Calculated properties

1. Cr4SnS8 in F-43m: MACE-MPA-0 (machine-learned potential) (remark: without LO-TO splitting) top zone-centre optical mode 331 cm^-1
2. La3SbO3 in P-1, No. 2, Ge_Sb, site fraction 1/4: DFT-LDA (remark: doubtful) total spin moment per cell 0.011 μ_B, maximum site-projected spin moment 0.003 μ_B
3. cubic Pt3Al, Be_Al, site fraction 1/8: HSE06 hybrid DFT density of states N(E) averaged over approximately EF ± 0.4 eV 0.510 states/eV per atom
4. Ca2Cu4Si3P in P4mm, No. 99: r2SCAN meta-GGA lattice parameter a 4.002 Å, c-axis lattice parameter 9.886 Å
5. α-WO3 in P4/ncc, No. 130: HSE03 (remark: doubtful: the cell's symmetry or starting geometry may have kept it from a lower structure) calculated Eg^dir 1.455 eV; vs measured: WO3 (P21/c): smallest direct gap 3.5 eV (direct optical gap, photoelectrochemical)
6. θ-Al2O3, P_O (site 1 of 3), site fraction 1/36: GAM total spin moment per cell 1 μ_B, maximum site-projected spin moment 0.310 μ_B
7. Cs2TeCl4Br2 in I4/mmm, No. 139, (100) surface, film thickness 15.1 Å: BLYP IP 6.11 eV
8. Zr3NbS8 in R-3m, No. 166: HSE06 hybrid DFT calculated energy gap 0.00 eV
9. Hf3NbN4 in C2/c, No. 15: r2SCAN meta-GGA average bond length from Nb to its 6 closest atoms 2.308 Å
10. ZnGa4Al5 in P-1, No. 2, Sn_Ga (site 2 of 2), site fraction 1/20: GGA-PBEsol density of states N(E) averaged over approximately EF ± 0.4 eV 0.370 states/eV per atom
11. Nb2RuAl3, (10-10) surface slab, thickness ≈ 13 Å, indices referred to the ordered cell, Ti substituted for the outermost Al: r2SCAN meta-GGA density of states N(E) averaged over approximately EF ± 0.2 eV 0.649 states/eV per atom
12. La3Fe2Sn7 in P2/m, No. 10, Y_La (next to 4 Fe and 10 Sn), site fraction 1/6: PBEsol+DMFT largest long-lived d-shell local moment in the paramagnetic state 0.665 μ_B, largest instantaneous d-electron local moment 1.848 μ_B
13. Sc3S2 in R-3m, No. 166, V_S^0, 35-atom supercell: GGA-PBEsol density of states N(E) averaged over approximately EF ± 0.4 eV 0.826 states/eV per atom
14. stannite Cu2FeSnS4, (100) surface, film thickness 13.5 Å: DFT-LDA (remark: not the ground state) surface energy γ 1.03 J m⁻²
15. CrPd4Au4 in I4/mmm, No. 139: BEEF-vdW (remark: not the ground state; doubtful: it includes the strain energy of another functional's geometry) heat of formation -0.07 eV/atom
16. Ca3Cu2Zn2P4 in P-3m1, No. 164, H_i^0, pure-element reservoirs, 44-atom supercell: r²SCAN+D4 (remark: doubtful: it includes the strain energy of another functional's geometry) formation energy E_f 0.55 eV